Calculated properties

Calculations on trisilylamine adsorbed on Si(100)-(2×1), with one H on each dimer atom (coverage 0.85 per nm², intact) with HSE06-D3//r²SCAN+rVV10 (remark: not checked against measurements) yield an electronic adsorption energy ΔE_ads, exothermic negative of -0.64 eV. With r²SCAN+rVV10, we obtain for Zr(NMe2)4 adsorbed on a free sheet of graphene (coverage 0.77 per nm², intact) (remark: not checked against measurements) an electronic adsorption energy ΔE_ads, exothermic negative of -0.69 eV. With ωB97M-V//r²SCAN+rVV10, we obtain for Pt(MeCp)Me3 adsorbed on fluorinated monoclinic HfO2(001), with 7.6 bridging F per nm² (coverage 0.95 per nm², intact) (remark: not checked against measurements; one of several forms of this termination; the surface is metastable, as it has a lower form) an electronic adsorption energy ΔE_ads, exothermic negative of -0.98 eV. With rev-vdW-DF2//r²SCAN+rVV10, we obtain for pyridine adsorbed on bare wurtzite ZnO(10-10) (coverage 0.75 per nm², intact) an electronic adsorption energy ΔE_ads, exothermic negative of -1.38 eV.